Calculated properties

crystal	space group	functional	result
BaIrAgGe	P4/nmm	r2SCAN meta-GGA	V_zz(Ge) -2.18 ×10²¹ V/m²; η of the EFG at Ge 0.00; unsigned quadrupole coupling constant (QCC) of Ge 10.3 MHz; highest nuclear quadrupole resonance frequency of germanium 1.72 MHz
B1 La1 Pd4	P6/mmm, no. 191	r2SCAN meta-GGA	5d-projected local density of states at the Fermi level per eV per lanthanum atom 0.40; 4f-projected local density of states at the Fermi level per eV per lanthanum atom 0.047; 4d-projected local density of states at the Fermi level per eV per palladium atom 0.15; 2p-projected local density of states at the Fermi level per eV per boron atom 0.29
C2 S2 Sc3 Y1	P3m1, no. 156	r2SCAN meta-GGA	bulk-to-shear modulus ratio 1.41; compressional wave velocity 7.88 km/s; transverse wave speed c_T 4.76 km/s; mean acoustic wave velocity 5.26 km/s; θ_Debye 617 K; minimum lattice thermal conductivity 1.5 W/(m·K)
Al3 Ga1 Ge2 W3	C2, no. 5	r2SCAN meta-GGA	worst-axis resistivity scaling figure of merit ρ_0 × λ 43.1 ×10⁻¹⁶ Ω m²
Al1 Y1 Zn1	Pnma, no. 62	r2SCAN meta-GGA	average Bader volume of Y 16.9 Å³; average Bader volume of Zn 24.6 Å³; average Bader volume of Al 19.8 Å³
BaSrNb4O12	P4/mmm	r2SCAN meta-GGA	average Bader volume of Ba 20.6 Å³; average Bader volume of Sr 15.9 Å³; average Bader volume of Nb 8.9 Å³; average Bader volume of O 14.5 Å³
C6H5BF2O2	P21/c, no. 14	r2SCAN + SOC	SOC-induced valence-band spin splitting 0.00 meV; coefficient α of the SOC-induced valence-band spin splitting 0.00 eV Å; spin splitting of the conduction band 0.00 meV; SOC-induced spin-splitting parameter α (conduction band) 0.00 eV Å
Be8 Pt1 V3	P3m1, no. 156	r2SCAN meta-GGA	platinum site moment 0.04 μB
C1 N1 Sb2 Zr4	P-3m1, no. 164	r2SCAN meta-GGA	number of electrons in occupied 5p states per Sb atom 3.6; mean energy of the filled antimony 5p states measured from the Fermi level -3.23 eV; number of electrons in occupied 2p states per N atom 4.1; mean energy of the filled nitrogen 2p states measured from the Fermi level -5.11 eV
Cs4 Ge1 S4	P42/nmc, no. 137	r2SCAN+rVV10 shifted to the HSE06 gap	refractive index for 589 nm light polarised normal to the c axis 1.99; n (E ∥ c, λ = 589 nm) 1.98
As1 Au1 Sb1	P213, no. 198	r2SCAN meta-GGA	unsigned quadrupole coupling constant (QCC) of As 11.8 MHz; highest nuclear quadrupole resonance frequency of arsenic 5.90 MHz
Cd1 F1 Na2 O4 P1	Pnma, no. 62	r2SCAN meta-GGA	electron effective mass along the b axis 0.44 mₑ; electron effective mass along the a axis 0.49 mₑ; electron effective mass along c 0.54 mₑ